{"formula": "intermediate in the aqueous cleavage of the Nb-N bond of NbO(OH)2-NHNbO(OH)2 (a cluster model of the oxidised surface of a nitride of Nb) by HF", "case": "3 further explicit waters, etchant at 1 mol/L, a path on which the metal first binds the new group; at this point: with the bond whole and a new group other than water on the metal", "xc": "ωB97M-V/SMD//B3LYP-D4", "bond order (Wiberg) of the Nb–N linkage to the departing fragment": 0.39, "IAO atomic charge at the Nb centre [e]": 1.83, "IAO partial charge of the leaving nitrogen atom [e]": -0.96, "Wiberg bond index of the newly formed Nb–F bond": 0.58}
{"formula": "the gas-phase addition WO2Cl2 + Si2H6 → W(SiH3O)2Cl2", "xc": "r2SCAN-D4//ωB97X-D3(BJ)", "remark": "not checked against measurements; strong spin-orbit coupling is left out", "enthalpy change from reactants to products at 298 K [kJ/mol]": -39.3}
{"formula": "MgF2(110)", "case": "reaction Mg* + F* + Ga(NMe2)3(g) → Mg(NMe2)* + GaF(NMe2)2(g) at a top Mg atom (originally bonded to 5 F), 1.58 nm² cell", "xc": "rev-vdW-DF2//r2SCAN+rVV10", "remark": "not checked against measurements", "reaction energy of the ligand's uptake [eV]": 1.74}
{"formula": "clean Cu(111)", "case": "reaction SiH2Cl2 → SiH2Cl* + Cl* (dissociative adsorption), 0.88 nm² surface cell", "xc": "RPBE//r2SCAN+rVV10", "remark": "not checked against measurements", "reactant adsorption energy (negative if bound) [eV]": 0.58, "reaction energy with the separated reactants as the zero of energy, to the product [eV]": 0.37, "reaction energy ΔE, separated reactants → product, at the most favorable site found [eV]": 0.33}
{"formula": "isolated neutral B–F diatomic system", "case": "in the lowest electronic state located", "xc": "scalar-relativistic r2SCAN", "HOMO level at 0.05 Å separation [eV]": -5.02, "HOMO level at 0.07 Å separation [eV]": -5.39, "HOMO level at 0.1 Å separation [eV]": -5.66, "HOMO level at 0.125 Å separation [eV]": -5.20, "HOMO level at 0.15 Å separation [eV]": -4.79, "HOMO level at 0.2 Å separation [eV]": -4.27}
{"formula": "clean Ru(0001)", "case": "reaction MoO2Cl2 → MoOCl2* + O* at a full inhibitor layer of acetylacetone (enol) (bound by Hacac → C5H7O2* + ½ H2; 2.5 per nm²), 1.57 nm² surface unit cell, gas-phase pressure of 10 Pa", "xc": "transition-state theory on optB88-vdW//r2SCAN+rVV10", "remark": "not checked against measurements; the inhibitors move aside, over an unknown barrier; the product can fall back, so it assumes a further step that takes 1 s; with estimated vibrations", "log₁₀ of the net reaction rate per surface site (s⁻¹) at 250 °C, side reactions ignored": -5.6, "log₁₀ of the net reaction rate per surface site (s⁻¹) at 400 °C, side reactions ignored": -7.4, "log₁₀ of the net reaction rate per surface site (s⁻¹) at 550 °C, side reactions ignored": -8.4}
{"formula": "alpha-quartz silicon(IV) oxide", "sg": "P3₂21", "case": "C–C defect pair (C_{Si}–C_{O}), charge -1, spin 1/2, about C1 symmetry, nucleus: Si with 4 O at 1.65 to 1.75 Å and 1 C at 2.08 Å, 2.08 Å from the atom with the most spin", "xc": "r2SCAN on HSE06 geometries", "remark": "this charge is never the stable one", "Voronoi spin population of the atom [electrons]": -0.007}
{"formula": "the reaction CH3C(CH3)NH* → CH3C(CH3)N* + H* on Si-terminated TaSi2(10-12)", "xc": "harmonic transition-state theory on r2SCAN+rVV10//rev-vdW-DF2", "remark": "the same calculation in rev-vdW-DF2 missed its lab check on barriers; the surface itself rearranges", "200 °C forward rate constant, log10(k/s⁻¹)": 4.5, "300 °C forward rate constant, log10(k/s⁻¹)": 6.1, "400 °C forward rate constant, log10(k/s⁻¹)": 7.2, "common logarithm of the rate constant of the back reaction in s⁻¹ per site, at 300 °C and unit coverages": -0.1, "log10 of the reaction probability per gas-surface collision at 300 °C": 0.0}
{"formula": "InGaZnO₄ (amorphous, quench rate = 270 K/ps)", "case": "Ga atom (bonded to 4 O; 3.34 Å from the defect) at an O vacancy (charge +2; the missing O was bonded to 1 In, 1 Ga and 2 Zn; nearest metals In at 2.4 Å, Zn at 2.4 Å, Ga at 2.6 Å, Zn at 3.0 Å and Zn at 3.2 Å)", "xc": "r2SCAN meta-GGA", "remark": "not checked against measurements; a learned potential made the glass; without the cell's charged background, about 0.2 eV higher per unit of positive charge; with the core hole its sign may differ", "initial-state contribution to the Ga 1s binding energy shift from the average over Ga atoms in the defect-free film [eV]": -0.08, "initial-state Ga 1s core-level binding energy shift relative to the same atom in the defect-free structure [eV]": 0.12}
{"formula": "Ca and Hf co-doped wurtzite GaN (25% and 25% of cation sites, respectively)", "case": "zero external stress, random alloy modelled by one Ga₂₄Ca₁₂Hf₁₂N₄₈ SQS", "xc": "DFT-LDA", "remark": "not checked against measurements", "cell length a [Å]": 3.418, "lattice parameter c [Å]": 5.225}
{"formula": "beta-Si₃N₄ (0001) surface bearing 6.0 NH₂ and 6.0 NH per nm²", "case": "etch step (*N)2(*NH)Si(NH2) + HI(g) → (*N)2(*NH)SiI + NH3(g) (HI replacing NH2), 1.50 nm² surface cell", "xc": "r2SCAN+rVV10", "remark": "this method missed its lab check on barriers; a higher saddle may lie on the way; the saddle covers only a later part of the step; the saddle covers only part of the step; the saddle may be that of another motion", "activation energy of the reverse reaction, measured from the adsorbed products [eV]": 1.28}
{"formula": "amorphous mixed oxide of indium, gallium and zinc in the atomic proportions 4:1:1", "case": "O atom (neighbours Zn at 1.94 Å (which has 4 O), In at 2.09 Å (6 O), In at 2.11 Å (5 O); 2.63 Å from the defect) at interstitial H (charge -1; as H on metal; nearest metals In at 1.8 Å, In at 2.1 Å, Zn at 2.2 Å, Zn at 2.8 Å and Ga at 3.0 Å)", "xc": "r2SCAN ΔSCF", "remark": "not checked against measurements; a learned potential made the glass; the structure isn't a minimum in HSE06; usually not the lowest form at this charge; without the cell's charged background, about 0.2 eV higher per unit of positive charge", "E_B(O 1s) − ⟨E_B(O 1s, defect-free film)⟩ [eV]": -0.76}